First-principles data

TiNbSi₄ (titanium niobium silicide) (#22) | PBEsol | cell volume per atom 14 Å^3/atom
TiSiN2O (Cm) | SevenNet-0+D3(BJ) (machine-learned potential) | cell volume per atom 13 Å^3/atom
BiSb₃Se₆ (#8), 2D form, 2 ML | rev-vdW-DF2 | electron affinity 5.2 eV
ordered Mg₀.₈₇₅Zn₀.₁₂₅O (#65), neutral Zn-on-Mg antisite defect (site 4 of 4), 64-site supercell | HSE03 | calculated largest gap near EF 5.258 eV | calculated occupied-unoccupied gap 5.258 eV
B2 cobalt aluminide (#221), (110) face, 12.0 Å thick film | r2SCAN | density of states within about 0.2 eV of the Fermi energy 0.456 states/eV per atom
Sn₂AuPt₃La₂Si₂ (#5) | PBEsol (remark: doubtful: the cell and its end members may not have kept one structure) | mixing enthalpy with respect to C2 La₂Pt₃AuSi₄ and C2 La₂Pt₃AuSn₄ 86.98 meV atom⁻¹
K2TaNbO6 (Fm-3m) | PBE | formation energy -2.6 eV per atom
KSbS₂ (#15), (001) face, 11.9 Å thick film | PBE | VBM depth below vacuum 4.8 eV
ordered Ge₀.₅Si₀.₅O₂ (#20), Fe at the Si position, substitution level 1/4 | PBEsol | lattice constant a 6.873 angstrom | unit-cell parameter b 7.284 angstrom | c-axis length 7.127 angstrom | average distance from the dopant site to its 4 nearest neighbors 1.768 angstrom | volume change per atom 1.579 %
ScLuSi₂O₇ (#5) | PBEsol | mean clamped-ion dielectric constant 3.469 | mean long-wavelength refractive index 1.863
rutile-type zirconia, (100) face, 7.4 Å thick film | r2SCAN | VBM depth below vacuum 7.8 eV
Bi₂Se₃ (bismuth selenide) (#62), (010) face, 8.2 Å thick film | LDA | VBM depth below vacuum 5.4 eV
Cu₄TiS₄ (copper titanium sulfide) (#121), (001) face, 5.3 Å thick film | PBE | VBM depth below vacuum 5.0 eV
Al₆P₂AsSb₃ (#25), neutral P vacancy (site 2 of 2), 48-site supercell | PW91 (remark: doubtful) | total spin magnetic moment of the cell 0.334 μB | maximum spin magnetic moment on a single atom 0.027 μB
ordered MoS₀.₅Te₁.₅ (#156), neutral S vacancy, 24-site supercell | rVV10 (remark: doubtful) | total spin magnetic moment of the cell 0.125 μB | maximum spin magnetic moment on a single atom 0.036 μB
Janus SnSSe (#156), Cl at the S position, substitution level 1/9 | PBE+D3(BJ) | substitution energy -0.4 eV
ordered Mg₀.₇₅Zn₀.₂₅O (#166), (11-20) face, 7.6 Å thick film | PBE+D3(BJ) | VBM depth below vacuum 4.3 eV
HgCdSeTe (#160), Au at the Hg position, substitution level 1/7 | PBE | calculated occupied-unoccupied gap 0.000 eV
Ti-Pd compound Ti₂Pd₃ (#63), Ag at the Pd position (next to 4 Pd and 8 Ti), doped with 16.7% silver | r2SCAN | lattice constant a 14.42 angstrom | unit-cell parameter b 4.698 angstrom | c-axis length 4.649 angstrom | average distance from the dopant site to its 12 nearest neighbors 2.871 angstrom | volume change per atom 1.903 %
PtBiTe (platinum bismuth telluride) (#198) | PBE | cell volume per atom 26 Å^3/atom
ordered SnSe₁.₅S₀.₅, 2D form | PBE (remark: doubtful: it includes the strain energy of another functional's geometry) | formation energy -0.3 eV per atom
Ru-Al compound RuAl₂ (#139), (100) face, 9.4 Å thick film | RPBE (remark: doubtful: it includes the strain energy of another functional's geometry) | surface energy σ 2.5 J/m^2
α-strontium disilicide | PBEsol | lattice constant a 6.486 angstrom | crystallographic density Dx 3.501 g/cm³ | average nearest-neighbor distance ⟨dNN⟩ 2.659 angstrom | shortest interatomic distance 2.376 angstrom; vs experiment: a = 6.54 Å (SrSi2 type), density = 3.35 g/cm³ (cubic)
hexagonal vanadium diboride, P at the B position, substitution level 1/16 | LDA (remark: doubtful: it includes the strain energy of another functional's geometry) | substitution energy 3.4 eV